Calculated properties

[HSE03] WAlCrN3 [R32] (remark: doubtful: the k-points may have missed a band edge, or a crossing of bands): calculated smallest direct gap = 0.937 eV
[PBE0] Cd2ZnSSe2 [I-4m2]: calculated smallest direct gap = 2.431 eV
[GGA-PBE] CdInAlO4 [R3m], uniaxial strain ε = -2% along [0001]: calculated smallest direct gap = 1.174 eV
[HSE06@PBE] Bi3AlO6 [Imm2]: calculated smallest direct gap = 2.725 eV
[TPSS] zinc-blende gallium(III) nitride: calculated smallest direct gap = 1.551 eV [measured: band gap = 3.3 eV (zincblende, 0 K, direct)]
[HSE06@PBE] Cd3ZnSe2Te2 [P3m1]: calculated smallest direct gap = 0.923 eV
[GGA-PBE] normal spinel Mg2TiO4 [Fd-3m], at 7.5 GPa: calculated smallest direct gap = 4.486 eV
[GGA-PBE] WMoS2Se2, 2D sheet, in-plane strain: +1.6%, biaxial: calculated smallest direct gap = 1.444 eV